Relaxed structures from a DFT study of the reaction H2(g) + Cl* → H* + HCl(g) (exchange with a surface group; the molecule's H atom bonds to the surface group's Cl atom, and the rest of the molecule stays on the surface) at a surface Ga atom on otherwise clean GaP(001)-2×4 with mixed dimers; a neighbouring P bears H

They can include metastable forms, forms that only their symmetry keeps from distorting, and reference structures, such as a clean host or a free molecule. Many lattices were held, and may come from another functional. Learned potentials proposed many of the starting structures, and made any amorphous part.

A slab (1 Cl, 50 Ga, 25 H and 50 P atoms), relaxed in r2SCAN+rVV10 with the first 56 atoms held:
126
Lattice="15.3776 0 0 0 15.3776 0 0 0 30" pbc="T T F"
H 0.835 0 6
H 3.01 0 6
H 6.854 0 6
H 8.524 0 6
H 10.698 0 6
H 14.543 0 6
H 3.01 3.844 6
H 4.679 3.844 6
H 6.854 3.844 6
H 10.698 3.844 6
H 12.368 3.844 6
H 14.543 3.844 6
H 0.835 7.689 6
H 3.01 7.689 6
H 6.854 7.689 6
H 8.524 7.689 6
H 10.698 7.689 6
H 14.543 7.689 6
H 3.01 11.533 6
H 4.679 11.533 6
H 6.854 11.533 6
H 10.698 11.533 6
H 12.368 11.533 6
H 14.543 11.533 6
P 1.922 0 6.929
P 5.767 0 6.929
P 9.611 0 6.929
P 13.455 0 6.929
P 1.922 3.844 6.929
P 5.767 3.844 6.929
P 9.611 3.844 6.929
P 13.455 3.844 6.929
P 1.922 7.689 6.929
P 5.767 7.689 6.929
P 9.611 7.689 6.929
P 13.455 7.689 6.929
P 1.922 11.533 6.929
P 5.767 11.533 6.929
P 9.611 11.533 6.929
P 13.455 11.533 6.929
Ga 1.922 1.922 8.288
Ga 5.767 1.922 8.288
Ga 9.611 1.922 8.288
Ga 13.455 1.922 8.288
Ga 1.922 5.767 8.288
Ga 5.767 5.767 8.288
Ga 9.611 5.767 8.288
Ga 13.455 5.767 8.288
Ga 1.922 9.611 8.288
Ga 5.767 9.611 8.288
Ga 9.611 9.611 8.288
Ga 13.455 9.611 8.288
Ga 1.922 13.455 8.288
Ga 5.767 13.455 8.288
Ga 9.611 13.455 8.288
Ga 13.455 13.455 8.288
P 3.849 1.918 9.62
P 11.561 1.917 9.619
P 7.705 1.971 9.624
P 7.704 5.715 9.6
P 3.85 5.77 9.628
P 11.559 5.772 9.628
P 3.85 9.596 9.622
P 11.561 9.593 9.622
P 7.705 9.655 9.626
P 7.704 13.407 9.601
P 3.849 13.47 9.623
P 11.563 13.473 9.625
P 0.02 1.962 9.73
P 0.02 5.737 9.741
P 0.02 9.642 9.73
P 0.02 13.43 9.738
Ga 3.907 0.01 10.95
Ga 7.734 7.671 10.887
Ga 7.737 15.364 10.884
Ga 11.662 0.016 10.955
Ga 3.912 3.837 11.003
Ga 11.532 3.837 10.999
Ga 7.764 3.859 11.028
Ga 3.919 7.686 10.956
Ga 11.643 7.684 10.961
Ga 3.916 11.531 10.976
Ga 7.765 11.548 11.02
Ga 11.53 11.53 10.972
Ga 0.043 0.014 11.12
Ga 0.042 7.697 11.124
Ga 0.079 3.843 11.205
Ga 0.08 11.53 11.181
P 5.846 7.625 12.236
P 9.667 7.627 12.195
P 5.837 15.339 12.226
P 9.68 15.344 12.184
P 5.857 3.88 12.373
P 9.628 3.884 12.406
P 5.853 11.586 12.356
P 9.633 11.584 12.39
P 2.058 0.042 12.504
P 13.394 3.826 12.534
P 2.06 7.686 12.508
P 13.403 11.519 12.519
P 13.459 0.045 12.554
P 2.087 3.829 12.582
P 13.453 7.688 12.557
P 2.082 11.522 12.565
Ga 3.121 13.502 13.404
Ga 12.384 13.493 13.402
Ga 3.247 1.908 13.54
Ga 12.237 1.919 13.546
Ga 3.171 5.779 13.462
Ga 12.324 5.768 13.462
Ga 3.179 9.574 13.471
Ga 12.312 9.584 13.476
Ga 9.547 1.846 13.61
Ga 5.926 1.858 13.618
Ga 9.708 9.538 13.558
Ga 5.781 9.556 13.561
Ga 5.718 5.818 13.835
Ga 9.778 5.84 13.83
Ga 5.628 13.518 13.806
Ga 9.876 13.538 13.789
Ga 7.75 14.495 14.724
P 7.744 8.975 14.859
P 7.743 1.451 15.116
Ga 7.749 6.476 15.168
H 7.76 9.632 16.112
Cl 7.759 6.252 17.35

A slab (1 Cl, 50 Ga, 27 H and 50 P atoms), relaxed in r2SCAN+rVV10 with the first 56 atoms held:
128
Lattice="15.3776 0 0 0 15.3776 0 0 0 30" pbc="T T F"
H 0.835 0 6
H 3.01 0 6
H 6.854 0 6
H 8.524 0 6
H 10.698 0 6
H 14.543 0 6
H 3.01 3.844 6
H 4.679 3.844 6
H 6.854 3.844 6
H 10.698 3.844 6
H 12.368 3.844 6
H 14.543 3.844 6
H 0.835 7.689 6
H 3.01 7.689 6
H 6.854 7.689 6
H 8.524 7.689 6
H 10.698 7.689 6
H 14.543 7.689 6
H 3.01 11.533 6
H 4.679 11.533 6
H 6.854 11.533 6
H 10.698 11.533 6
H 12.368 11.533 6
H 14.543 11.533 6
P 1.922 0 6.929
P 5.767 0 6.929
P 9.611 0 6.929
P 13.455 0 6.929
P 1.922 3.844 6.929
P 5.767 3.844 6.929
P 9.611 3.844 6.929
P 13.455 3.844 6.929
P 1.922 7.689 6.929
P 5.767 7.689 6.929
P 9.611 7.689 6.929
P 13.455 7.689 6.929
P 1.922 11.533 6.929
P 5.767 11.533 6.929
P 9.611 11.533 6.929
P 13.455 11.533 6.929
Ga 1.922 1.922 8.288
Ga 5.767 1.922 8.288
Ga 9.611 1.922 8.288
Ga 13.455 1.922 8.288
Ga 1.922 5.767 8.288
Ga 5.767 5.767 8.288
Ga 9.611 5.767 8.288
Ga 13.455 5.767 8.288
Ga 1.922 9.611 8.288
Ga 5.767 9.611 8.288
Ga 9.611 9.611 8.288
Ga 13.455 9.611 8.288
Ga 1.922 13.455 8.288
Ga 5.767 13.455 8.288
Ga 9.611 13.455 8.288
Ga 13.455 13.455 8.288
P 3.849 1.918 9.618
P 11.561 1.915 9.618
P 7.705 1.973 9.624
P 7.704 5.72 9.602
P 3.852 5.773 9.628
P 11.56 5.771 9.628
P 3.849 9.597 9.62
P 11.561 9.592 9.622
P 7.705 9.656 9.625
P 7.705 13.407 9.601
P 3.849 13.469 9.624
P 11.563 13.471 9.624
P 0.022 1.96 9.73
P 0.021 5.737 9.742
P 0.021 9.642 9.729
P 0.02 13.428 9.738
Ga 3.907 0.012 10.949
Ga 7.736 7.675 10.892
Ga 7.738 15.367 10.882
Ga 11.662 0.013 10.954
Ga 3.915 3.838 11
Ga 11.534 3.836 10.999
Ga 7.765 3.862 11.028
Ga 3.922 7.688 10.956
Ga 11.645 7.683 10.962
Ga 3.913 11.529 10.978
Ga 7.767 11.546 11.02
Ga 11.531 11.529 10.971
Ga 0.044 0.012 11.119
Ga 0.042 7.697 11.125
Ga 0.079 3.841 11.205
Ga 0.079 11.529 11.182
P 5.847 7.627 12.24
P 9.67 7.628 12.196
P 5.837 15.341 12.223
P 9.681 15.341 12.182
P 5.859 3.879 12.374
P 9.63 3.882 12.405
P 5.853 11.578 12.352
P 9.636 11.58 12.39
P 2.059 0.041 12.505
P 13.397 3.826 12.535
P 2.064 7.691 12.507
P 13.403 11.518 12.52
P 13.459 0.043 12.553
P 2.091 3.827 12.58
P 13.456 7.686 12.558
P 2.08 11.519 12.567
Ga 3.119 13.5 13.402
Ga 12.384 13.492 13.402
Ga 3.252 1.907 13.541
Ga 12.239 1.919 13.543
Ga 3.17 5.78 13.46
Ga 12.323 5.767 13.461
Ga 3.183 9.575 13.476
Ga 12.323 9.581 13.479
Ga 9.55 1.842 13.61
Ga 5.931 1.857 13.621
Ga 9.724 9.536 13.562
Ga 5.783 9.555 13.57
Ga 5.719 5.815 13.835
Ga 9.78 5.839 13.826
Ga 5.627 13.513 13.789
Ga 9.879 13.533 13.786
Ga 7.75 14.48 14.713
P 7.753 8.974 14.854
P 7.747 1.436 15.115
Ga 7.752 6.478 15.163
H 7.765 9.622 16.11
H 11.633 5.782 17.309
H 10.904 5.902 17.412
Cl 7.777 6.285 17.35

A slab (1 Cl, 50 Ga, 27 H and 50 P atoms), relaxed in r2SCAN+rVV10 with the first 56 atoms held:
128
Lattice="15.3776 0 0 0 15.3776 0 0 0 30" pbc="T T F"
H 0.835 0 6
H 3.01 0 6
H 6.854 0 6
H 8.524 0 6
H 10.698 0 6
H 14.543 0 6
H 3.01 3.844 6
H 4.679 3.844 6
H 6.854 3.844 6
H 10.698 3.844 6
H 12.368 3.844 6
H 14.543 3.844 6
H 0.835 7.689 6
H 3.01 7.689 6
H 6.854 7.689 6
H 8.524 7.689 6
H 10.698 7.689 6
H 14.543 7.689 6
H 3.01 11.533 6
H 4.679 11.533 6
H 6.854 11.533 6
H 10.698 11.533 6
H 12.368 11.533 6
H 14.543 11.533 6
P 1.922 0 6.929
P 5.767 0 6.929
P 9.611 0 6.929
P 13.455 0 6.929
P 1.922 3.844 6.929
P 5.767 3.844 6.929
P 9.611 3.844 6.929
P 13.455 3.844 6.929
P 1.922 7.689 6.929
P 5.767 7.689 6.929
P 9.611 7.689 6.929
P 13.455 7.689 6.929
P 1.922 11.533 6.929
P 5.767 11.533 6.929
P 9.611 11.533 6.929
P 13.455 11.533 6.929
Ga 1.922 1.922 8.288
Ga 5.767 1.922 8.288
Ga 9.611 1.922 8.288
Ga 13.455 1.922 8.288
Ga 1.922 5.767 8.288
Ga 5.767 5.767 8.288
Ga 9.611 5.767 8.288
Ga 13.455 5.767 8.288
Ga 1.922 9.611 8.288
Ga 5.767 9.611 8.288
Ga 9.611 9.611 8.288
Ga 13.455 9.611 8.288
Ga 1.922 13.455 8.288
Ga 5.767 13.455 8.288
Ga 9.611 13.455 8.288
Ga 13.455 13.455 8.288
P 3.851 1.918 9.619
P 11.563 1.904 9.614
P 7.705 1.972 9.628
P 7.701 5.743 9.619
P 3.858 5.783 9.636
P 11.563 5.757 9.62
P 3.853 9.607 9.634
P 11.56 9.592 9.619
P 7.702 9.664 9.641
P 7.702 13.384 9.62
P 3.854 13.461 9.632
P 11.563 13.475 9.617
P 0.02 1.958 9.723
P 0.012 5.715 9.711
P 0.017 9.646 9.72
P 0.011 13.449 9.712
Ga 3.908 0.009 10.949
Ga 7.72 7.698 10.935
Ga 11.65 7.67 10.937
Ga 7.732 15.357 10.881
Ga 11.661 0.007 10.956
Ga 3.917 3.84 10.997
Ga 11.54 3.819 10.983
Ga 7.764 3.871 11.022
Ga 3.921 7.699 10.977
Ga 3.916 11.534 11.022
Ga 11.524 11.538 10.96
Ga 0.042 0.018 11.113
Ga 0.053 7.664 11.068
Ga 7.746 11.533 11.084
Ga 0.075 11.565 11.142
Ga 0.089 3.837 11.185
P 9.693 7.631 12.193
P 5.835 15.335 12.23
P 9.679 15.329 12.182
P 5.834 7.694 12.317
P 5.861 3.876 12.376
P 9.641 3.852 12.39
P 9.66 11.557 12.399
P 2.052 0.059 12.496
P 13.412 3.803 12.518
P 2.001 7.687 12.455
P 13.487 7.679 12.507
P 5.84 11.546 12.455
P 13.419 11.548 12.48
P 2.008 11.574 12.523
P 13.459 0.038 12.551
P 2.085 3.82 12.574
Ga 3.09 5.808 13.411
Ga 12.411 5.763 13.399
Ga 3.112 9.615 13.378
Ga 12.425 9.596 13.407
Ga 3.079 13.506 13.401
Ga 12.37 13.493 13.417
Ga 3.249 1.904 13.539
Ga 12.242 1.904 13.549
Ga 9.548 1.823 13.609
Ga 5.928 1.852 13.619
Ga 9.917 9.525 13.597
Ga 5.605 5.821 13.794
Ga 9.919 5.796 13.771
Ga 5.681 9.557 13.808
Ga 5.586 13.518 13.817
Ga 9.85 13.52 13.785
Ga 7.716 14.476 14.732
Ga 7.791 6.605 14.764
P 7.98 9.028 14.809
P 7.745 1.444 15.117
Cl 5.029 9.281 16.002
H 8.02 9.45 16.155
H 7.153 6.897 17.309
H 7.754 6.475 17.464

A slab (1 Cl, 50 Ga, 27 H and 50 P atoms), relaxed in r2SCAN+rVV10 with the first 56 atoms held:
128
Lattice="15.3776 0 0 0 15.3776 0 0 0 30" pbc="T T F"
H 0.835 0 6
H 3.01 0 6
H 6.854 0 6
H 8.524 0 6
H 10.698 0 6
H 14.543 0 6
H 3.01 3.844 6
H 4.679 3.844 6
H 6.854 3.844 6
H 10.698 3.844 6
H 12.368 3.844 6
H 14.543 3.844 6
H 0.835 7.689 6
H 3.01 7.689 6
H 6.854 7.689 6
H 8.524 7.689 6
H 10.698 7.689 6
H 14.543 7.689 6
H 3.01 11.533 6
H 4.679 11.533 6
H 6.854 11.533 6
H 10.698 11.533 6
H 12.368 11.533 6
H 14.543 11.533 6
P 1.922 0 6.929
P 5.767 0 6.929
P 9.611 0 6.929
P 13.455 0 6.929
P 1.922 3.844 6.929
P 5.767 3.844 6.929
P 9.611 3.844 6.929
P 13.455 3.844 6.929
P 1.922 7.689 6.929
P 5.767 7.689 6.929
P 9.611 7.689 6.929
P 13.455 7.689 6.929
P 1.922 11.533 6.929
P 5.767 11.533 6.929
P 9.611 11.533 6.929
P 13.455 11.533 6.929
Ga 1.922 1.922 8.288
Ga 5.767 1.922 8.288
Ga 9.611 1.922 8.288
Ga 13.455 1.922 8.288
Ga 1.922 5.767 8.288
Ga 5.767 5.767 8.288
Ga 9.611 5.767 8.288
Ga 13.455 5.767 8.288
Ga 1.922 9.611 8.288
Ga 5.767 9.611 8.288
Ga 9.611 9.611 8.288
Ga 13.455 9.611 8.288
Ga 1.922 13.455 8.288
Ga 5.767 13.455 8.288
Ga 9.611 13.455 8.288
Ga 13.455 13.455 8.288
P 3.851 1.918 9.62
P 11.563 1.903 9.614
P 7.705 1.972 9.628
P 7.7 5.745 9.62
P 3.858 5.784 9.638
P 11.563 5.758 9.619
P 3.853 9.606 9.636
P 11.56 9.592 9.619
P 7.703 9.664 9.642
P 7.702 13.384 9.619
P 3.854 13.46 9.631
P 11.563 13.473 9.617
P 0.02 1.958 9.724
P 0.012 5.714 9.711
P 0.017 9.644 9.721
P 0.011 13.447 9.712
Ga 3.909 0.008 10.949
Ga 7.719 7.7 10.938
Ga 11.649 7.671 10.937
Ga 7.731 15.357 10.881
Ga 11.662 0.006 10.955
Ga 3.916 3.841 10.997
Ga 11.539 3.819 10.98
Ga 7.763 3.872 11.021
Ga 3.92 7.698 10.983
Ga 3.916 11.533 11.023
Ga 11.524 11.536 10.962
Ga 0.043 0.017 11.112
Ga 0.052 7.662 11.069
Ga 7.747 11.534 11.083
Ga 0.077 11.563 11.144
Ga 0.087 3.837 11.186
P 9.694 7.632 12.193
P 5.835 15.336 12.231
P 9.679 15.329 12.181
P 5.834 7.7 12.324
P 5.859 3.877 12.375
P 9.64 3.851 12.388
P 9.659 11.555 12.401
P 2.052 0.058 12.496
P 13.41 3.8 12.517
P 1.998 7.684 12.459
P 13.486 7.678 12.508
P 13.419 11.546 12.48
P 2.01 11.573 12.526
P 5.841 11.55 12.454
P 13.46 0.036 12.55
P 2.085 3.82 12.575
Ga 3.09 5.807 13.416
Ga 12.411 5.76 13.4
Ga 3.112 9.61 13.379
Ga 12.425 9.595 13.41
Ga 3.079 13.505 13.403
Ga 12.371 13.491 13.414
Ga 3.247 1.904 13.538
Ga 12.239 1.901 13.547
Ga 9.547 1.824 13.607
Ga 5.927 1.853 13.619
Ga 9.915 9.523 13.6
Ga 5.608 5.821 13.794
Ga 9.92 5.794 13.77
Ga 5.684 9.573 13.813
Ga 5.587 13.519 13.822
Ga 9.851 13.521 13.783
Ga 7.719 14.479 14.731
Ga 7.794 6.6 14.765
P 7.98 9.023 14.816
P 7.745 1.446 15.118
Cl 5.026 9.394 16.01
H 8.024 9.45 16.161
H 7.312 6.731 17.323
H 7.901 6.274 17.413

A slab (1 Cl, 50 Ga, 27 H and 50 P atoms), relaxed in r2SCAN+rVV10 with the first 56 atoms held:
128
Lattice="15.3776 0 0 0 15.3776 0 0 0 30" pbc="T T F"
H 0.835 0 6
H 3.01 0 6
H 6.854 0 6
H 8.524 0 6
H 10.698 0 6
H 14.543 0 6
H 3.01 3.844 6
H 4.679 3.844 6
H 6.854 3.844 6
H 10.698 3.844 6
H 12.368 3.844 6
H 14.543 3.844 6
H 0.835 7.689 6
H 3.01 7.689 6
H 6.854 7.689 6
H 8.524 7.689 6
H 10.698 7.689 6
H 14.543 7.689 6
H 3.01 11.533 6
H 4.679 11.533 6
H 6.854 11.533 6
H 10.698 11.533 6
H 12.368 11.533 6
H 14.543 11.533 6
P 1.922 0 6.929
P 5.767 0 6.929
P 9.611 0 6.929
P 13.455 0 6.929
P 1.922 3.844 6.929
P 5.767 3.844 6.929
P 9.611 3.844 6.929
P 13.455 3.844 6.929
P 1.922 7.689 6.929
P 5.767 7.689 6.929
P 9.611 7.689 6.929
P 13.455 7.689 6.929
P 1.922 11.533 6.929
P 5.767 11.533 6.929
P 9.611 11.533 6.929
P 13.455 11.533 6.929
Ga 1.922 1.922 8.288
Ga 5.767 1.922 8.288
Ga 9.611 1.922 8.288
Ga 13.455 1.922 8.288
Ga 1.922 5.767 8.288
Ga 5.767 5.767 8.288
Ga 9.611 5.767 8.288
Ga 13.455 5.767 8.288
Ga 1.922 9.611 8.288
Ga 5.767 9.611 8.288
Ga 9.611 9.611 8.288
Ga 13.455 9.611 8.288
Ga 1.922 13.455 8.288
Ga 5.767 13.455 8.288
Ga 9.611 13.455 8.288
Ga 13.455 13.455 8.288
P 3.85 1.918 9.62
P 11.561 1.917 9.62
P 7.706 1.971 9.624
P 7.705 5.716 9.601
P 3.851 5.772 9.627
P 11.56 5.771 9.626
P 3.85 9.599 9.622
P 11.56 9.593 9.622
P 7.706 9.656 9.626
P 7.705 13.405 9.602
P 3.85 13.466 9.625
P 11.562 13.472 9.624
P 0.021 1.961 9.732
P 0.02 5.736 9.741
P 0.021 9.64 9.731
P 0.02 13.428 9.738
Ga 3.908 0.01 10.949
Ga 7.736 7.672 10.888
Ga 7.736 15.365 10.882
Ga 11.662 0.014 10.954
Ga 3.912 3.84 11.002
Ga 11.531 3.84 11
Ga 7.764 3.859 11.028
Ga 3.914 7.687 10.955
Ga 11.645 7.681 10.959
Ga 3.916 11.53 10.986
Ga 7.766 11.546 11.022
Ga 11.529 11.529 10.972
Ga 0.046 0.012 11.119
Ga 0.049 7.693 11.126
Ga 0.08 3.843 11.208
Ga 0.081 11.529 11.182
P 5.842 7.628 12.228
P 9.671 7.625 12.194
P 5.837 15.338 12.224
P 9.681 15.341 12.182
P 5.858 3.877 12.371
P 9.627 3.886 12.41
P 5.857 11.576 12.362
P 9.635 11.578 12.392
P 2.06 0.041 12.505
P 13.391 3.829 12.536
P 2.065 7.684 12.514
P 13.403 11.519 12.517
P 13.459 0.043 12.553
P 2.092 3.832 12.586
P 13.454 7.684 12.554
P 2.079 11.519 12.57
Ga 3.118 13.499 13.405
Ga 12.383 13.491 13.402
Ga 3.248 1.909 13.537
Ga 12.238 1.919 13.541
Ga 3.193 5.78 13.477
Ga 12.317 5.769 13.47
Ga 3.182 9.571 13.475
Ga 12.322 9.581 13.471
Ga 9.55 1.842 13.608
Ga 5.924 1.856 13.619
Ga 5.775 9.545 13.571
Ga 9.725 9.532 13.561
Ga 5.754 5.825 13.821
Ga 9.76 5.845 13.835
Ga 5.625 13.514 13.796
Ga 9.876 13.535 13.788
Ga 7.747 14.485 14.72
P 7.755 8.961 14.854
P 7.745 1.444 15.115
Ga 7.753 6.485 15.187
H 7.76 9.641 16.095
H 7.644 6.374 16.764
H 6.23 7.156 17.174
Cl 5.149 7.846 17.448

A slab (1 Cl, 50 Ga, 27 H and 50 P atoms), relaxed in r2SCAN+rVV10 with the first 56 atoms held:
128
Lattice="15.3776 0 0 0 15.3776 0 0 0 30" pbc="T T F"
H 0.835 0 6
H 3.01 0 6
H 6.854 0 6
H 8.524 0 6
H 10.698 0 6
H 14.543 0 6
H 3.01 3.844 6
H 4.679 3.844 6
H 6.854 3.844 6
H 10.698 3.844 6
H 12.368 3.844 6
H 14.543 3.844 6
H 0.835 7.689 6
H 3.01 7.689 6
H 6.854 7.689 6
H 8.524 7.689 6
H 10.698 7.689 6
H 14.543 7.689 6
H 3.01 11.533 6
H 4.679 11.533 6
H 6.854 11.533 6
H 10.698 11.533 6
H 12.368 11.533 6
H 14.543 11.533 6
P 1.922 0 6.929
P 5.767 0 6.929
P 9.611 0 6.929
P 13.455 0 6.929
P 1.922 3.844 6.929
P 5.767 3.844 6.929
P 9.611 3.844 6.929
P 13.455 3.844 6.929
P 1.922 7.689 6.929
P 5.767 7.689 6.929
P 9.611 7.689 6.929
P 13.455 7.689 6.929
P 1.922 11.533 6.929
P 5.767 11.533 6.929
P 9.611 11.533 6.929
P 13.455 11.533 6.929
Ga 1.922 1.922 8.288
Ga 5.767 1.922 8.288
Ga 9.611 1.922 8.288
Ga 13.455 1.922 8.288
Ga 1.922 5.767 8.288
Ga 5.767 5.767 8.288
Ga 9.611 5.767 8.288
Ga 13.455 5.767 8.288
Ga 1.922 9.611 8.288
Ga 5.767 9.611 8.288
Ga 9.611 9.611 8.288
Ga 13.455 9.611 8.288
Ga 1.922 13.455 8.288
Ga 5.767 13.455 8.288
Ga 9.611 13.455 8.288
Ga 13.455 13.455 8.288
P 3.85 1.915 9.619
P 11.561 1.915 9.619
P 7.705 1.97 9.626
P 7.705 5.716 9.602
P 3.851 5.771 9.628
P 11.56 5.773 9.628
P 3.851 9.597 9.623
P 11.562 9.593 9.623
P 7.705 9.657 9.627
P 7.704 13.407 9.601
P 3.849 13.468 9.624
P 11.562 13.472 9.625
P 0.02 1.959 9.73
P 0.02 5.737 9.742
P 0.021 9.643 9.73
P 0.02 13.429 9.739
Ga 7.736 7.672 10.89
Ga 7.733 15.365 10.886
Ga 3.907 0.009 10.951
Ga 11.66 0.014 10.955
Ga 3.912 3.836 11.001
Ga 11.531 3.837 10.997
Ga 7.764 3.859 11.029
Ga 3.921 7.686 10.956
Ga 11.647 7.685 10.963
Ga 3.916 11.53 10.981
Ga 7.763 11.548 11.022
Ga 11.529 11.53 10.973
Ga 0.038 0.012 11.122
Ga 0.045 7.697 11.125
Ga 0.079 3.841 11.203
Ga 0.08 11.529 11.183
P 5.847 7.626 12.239
P 9.67 7.629 12.196
P 5.835 15.336 12.23
P 9.679 15.341 12.184
P 5.856 3.88 12.372
P 9.63 3.881 12.407
P 5.853 11.586 12.361
P 9.633 11.58 12.391
P 2.056 0.041 12.504
P 13.394 3.825 12.533
P 2.063 7.688 12.508
P 13.402 11.519 12.519
P 13.456 0.041 12.556
P 2.088 3.829 12.58
P 13.456 7.69 12.558
P 2.081 11.52 12.568
Ga 3.116 13.502 13.406
Ga 12.379 13.49 13.405
Ga 3.246 1.909 13.54
Ga 12.24 1.919 13.546
Ga 3.174 5.778 13.461
Ga 12.329 5.769 13.459
Ga 3.18 9.573 13.476
Ga 12.316 9.585 13.479
Ga 9.552 1.842 13.61
Ga 5.929 1.858 13.617
Ga 9.715 9.537 13.563
Ga 5.782 9.556 13.565
Ga 5.722 5.816 13.836
Ga 9.784 5.84 13.828
Ga 5.621 13.518 13.815
Ga 9.87 13.535 13.787
Ga 7.748 14.492 14.729
P 7.749 8.974 14.858
P 7.745 1.45 15.116
Ga 7.755 6.477 15.165
H 7.763 9.631 16.111
Cl 7.767 6.271 17.348
H 13.313 4.717 19.222
H 13.404 5.449 19.309

A slab (1 Cl, 50 Ga, 27 H and 50 P atoms), relaxed in r2SCAN+rVV10 with the first 56 atoms held:
128
Lattice="15.3776 0 0 0 15.3776 0 0 0 30" pbc="T T F"
H 0.835 0 6
H 3.01 0 6
H 6.854 0 6
H 8.524 0 6
H 10.698 0 6
H 14.543 0 6
H 3.01 3.844 6
H 4.679 3.844 6
H 6.854 3.844 6
H 10.698 3.844 6
H 12.368 3.844 6
H 14.543 3.844 6
H 0.835 7.689 6
H 3.01 7.689 6
H 6.854 7.689 6
H 8.524 7.689 6
H 10.698 7.689 6
H 14.543 7.689 6
H 3.01 11.533 6
H 4.679 11.533 6
H 6.854 11.533 6
H 10.698 11.533 6
H 12.368 11.533 6
H 14.543 11.533 6
P 1.922 0 6.929
P 5.767 0 6.929
P 9.611 0 6.929
P 13.455 0 6.929
P 1.922 3.844 6.929
P 5.767 3.844 6.929
P 9.611 3.844 6.929
P 13.455 3.844 6.929
P 1.922 7.689 6.929
P 5.767 7.689 6.929
P 9.611 7.689 6.929
P 13.455 7.689 6.929
P 1.922 11.533 6.929
P 5.767 11.533 6.929
P 9.611 11.533 6.929
P 13.455 11.533 6.929
Ga 1.922 1.922 8.288
Ga 5.767 1.922 8.288
Ga 9.611 1.922 8.288
Ga 13.455 1.922 8.288
Ga 1.922 5.767 8.288
Ga 5.767 5.767 8.288
Ga 9.611 5.767 8.288
Ga 13.455 5.767 8.288
Ga 1.922 9.611 8.288
Ga 5.767 9.611 8.288
Ga 9.611 9.611 8.288
Ga 13.455 9.611 8.288
Ga 1.922 13.455 8.288
Ga 5.767 13.455 8.288
Ga 9.611 13.455 8.288
Ga 13.455 13.455 8.288
P 3.85 1.916 9.619
P 11.561 1.916 9.619
P 7.705 1.971 9.626
P 7.705 5.717 9.602
P 3.851 5.771 9.628
P 11.56 5.773 9.628
P 3.851 9.597 9.622
P 11.561 9.593 9.623
P 7.705 9.657 9.627
P 7.704 13.407 9.601
P 3.849 13.468 9.624
P 11.562 13.472 9.625
P 0.02 1.959 9.731
P 0.02 5.737 9.742
P 0.021 9.642 9.73
P 0.02 13.429 9.739
Ga 7.734 7.672 10.889
Ga 7.734 15.365 10.885
Ga 3.907 0.01 10.951
Ga 11.659 0.014 10.955
Ga 3.911 3.835 11
Ga 11.53 3.837 10.997
Ga 7.763 3.86 11.029
Ga 3.92 7.687 10.956
Ga 11.646 7.684 10.963
Ga 3.916 11.53 10.979
Ga 7.763 11.548 11.022
Ga 11.529 11.53 10.973
Ga 0.038 0.012 11.121
Ga 0.046 7.697 11.126
Ga 0.079 3.842 11.204
Ga 0.081 11.53 11.183
P 5.846 7.627 12.238
P 9.669 7.628 12.197
P 5.835 15.337 12.229
P 9.679 15.341 12.184
P 5.855 3.882 12.372
P 9.629 3.883 12.407
P 5.853 11.587 12.361
P 9.633 11.58 12.391
P 2.057 0.042 12.504
P 13.393 3.827 12.534
P 2.065 7.69 12.507
P 13.402 11.52 12.52
P 13.456 0.042 12.556
P 2.089 3.827 12.578
P 13.456 7.69 12.559
P 2.082 11.521 12.567
Ga 3.116 13.503 13.405
Ga 12.379 13.49 13.405
Ga 3.247 1.909 13.54
Ga 12.24 1.919 13.545
Ga 3.166 5.778 13.469
Ga 12.323 5.77 13.46
Ga 3.18 9.574 13.479
Ga 12.315 9.586 13.479
Ga 9.552 1.843 13.609
Ga 5.93 1.859 13.616
Ga 9.713 9.537 13.563
Ga 5.782 9.556 13.565
Ga 5.714 5.819 13.836
Ga 9.777 5.841 13.832
Ga 5.62 13.519 13.814
Ga 9.869 13.535 13.787
Ga 7.747 14.492 14.728
P 7.746 8.975 14.86
P 7.745 1.45 15.115
Ga 7.745 6.476 15.169
H 1.297 5.956 15.522
H 1.876 5.77 15.958
H 7.76 9.635 16.111
Cl 7.738 6.265 17.352
